First-principles data

Ta2Mo2CN [P-3m1] / GGA-PBEsol / elastic constant C33 465.0 GPa / elastic constant C44 124.6 GPa / Poisson's ratio (Hill average) 0.302 / longitudinal speed of sound in a polycrystal 5.974 km/s / transverse speed of sound in a polycrystal 3.180 km/s / elastic Debye temperature 451.5 K